- SrCaPt3Zn in R3m, +1.5% uniaxial strain along [1-100], other dimensions held: MACE-MPA-0 (machine-learned potential) energy relative to the unstrained cell 2.133 meV/atom, uniaxial stress, positive in tension 2.269 GPa
- SrAg2Al3 in P6/mmm: LDA density of states within about 0.2 eV of the Fermi level 0.291 states/eV per atom
- La3Au3Bi2SbH3 in R3: PBEsol energy of formation -0.70 eV per atom
- NaCaLaCl$_{6}$ in P3, #143: PET-MAD-S 1.6 (machine-learned potential) lowest optical phonon at the zone centre (negative if imaginary) 66.78 cm⁻¹